First-principles data

Calculations on the reaction O-H* + Ru(EtCp)(dmpd) → O-Ru(EtCp)* + Hdmpd (Ru(EtCp)(dmpd) = (2,4-dimethylpentadienyl)(ethylcyclopentadienyl)ruthenium) at a full inhibitor layer of butylphosphonic acid (bound by BuPO3H2 + OH* → PC4H10O3* + H2O; 3.4 per nm²) on amorphous SiO₂ surface bearing 4.1 OH groups per nm² (slab cell with a surface area of 1.45 nm²) with optB88-vdW//r²SCAN+rVV10 (remark: not checked against measurements; from a constrained structure, not a true saddle; one patch of a glass that a learned potential made; the slab has a lower form) yield an apparent barrier (transition state vs. separated reactants) of 2.34 eV, an activation barrier from the adsorbed state of 3.52 eV and a shift of the transition-state energy by the inhibitor, inhibited less uninhibited surface, each at its best site of 3.17 eV. With HSE06-D3(BJ)//r²SCAN+rVV10, we obtain for the reaction O-H* + Ru(EtCp)2 → O-Ru(EtCp)* + EtCpH (Ru(EtCp)2 = bis(ethylcyclopentadienyl)ruthenium) at a full inhibitor layer of acetic acid (bound by AcOH + OH* → C2H3O2* + H2O; 5.4 per nm²) on amorphous Al2O3 with 7.2 OH per nm² (1.11 nm² cell) (remark: not checked against measurements; from a constrained structure, not a true saddle; one patch of a glass that a learned potential made; the reference layer relaxed to a lower form; the slab has a lower form) an apparent barrier (transition state vs. separated reactants) of 5.85 eV and a shift of the transition-state energy by the inhibitor, inhibited less uninhibited surface, each at its best site of 4.90 eV. Calculations on the reaction Mo(CO)6 → Mo(CO)5* + CO at a full inhibitor layer of acetylacetone (enol) (bound by Hacac + NH2* → C5H7O2* + NH3; 3.4 per nm²), less one molecule per cell, on amorphous Si₃N₄ film surface with NH₂ and NH site densities of 4.3 and 4.3 nm⁻², respectively (slab cell with a surface area of 1.16 nm²) with optB88-vdW//r²SCAN+rVV10 (remark: not checked against measurements; from a constrained structure, not a true saddle; its edge-sharing tetrahedra may be unusually reactive; one patch of a glass that a learned potential made; the slab has a lower form) yield an apparent barrier (transition state vs. separated reactants) of 1.10 eV, an activation barrier from the adsorbed state of 1.98 eV and a shift of the transition-state energy by the inhibitor, inhibited less uninhibited surface, each at its best site of 0.67 eV. With rev-vdW-DF2//r²SCAN+rVV10, we obtain for the reaction MoCl5 → MoCl4* + Cl* at a full inhibitor layer of butylphosphonic acid (bound by BuPO3H2 → PC4H10O3* + ½ H2; 5.7 per nm²), less one molecule per cell, on bare (0001) face of ruthenium (slab cell with a surface area of 1.57 nm²) (remark: not checked against measurements; from a constrained structure, not a true saddle; includes a rearrangement of the surface; other bonds change too; the inhibitors move aside, over an unknown barrier; the reference layer relaxed to a lower form; the top may be a constrained point on the way into the layer) an apparent barrier (transition state vs. separated reactants) of 0.74 eV and a shift of the transition-state energy by the inhibitor, inhibited less uninhibited surface, each at its best site of 5.82 eV. Calculations on the reaction [C2H3O2]* + AlMe2(OiPr) → Me* + [C2H3O2]AlMe(OiPr)* (AlMe2(OiPr) = isopropoxodimethylaluminium) at a full inhibitor layer of acetic acid (bound by AcOH → C2H3O2* + ½ H2; 7.4 per nm²) on bare (110) face of tungsten (slab cell with a surface area of 1.48 nm²) with optB88-vdW//r²SCAN+rVV10 (remark: not checked against measurements; a higher saddle may lie on the way; from a constrained structure, not a true saddle) yield an apparent barrier (transition state vs. separated reactants) of 0.55 eV and an activation barrier from the adsorbed state of 2.04 eV. With r²SCAN+rVV10, we obtain for the reaction [C4H9O3P]H* + Hf(NMe2)4 → [C4H9O3P]Hf(NMe2)3* + HNMe2 (Hf(NMe2)4 = tetrakis(dimethylamido)hafnium) at a full inhibitor layer of butylphosphonic acid (bound by BuPO3H2 → PC4H10O3* + ½ H2; 5.6 per nm²), less one molecule per cell, on bare TiN(100) (1.78 nm² cell) (remark: not checked against measurements; an unconfirmed saddle) an apparent barrier (transition state vs. separated reactants) of 0.93 eV and an activation barrier from the adsorbed state of 1.52 eV.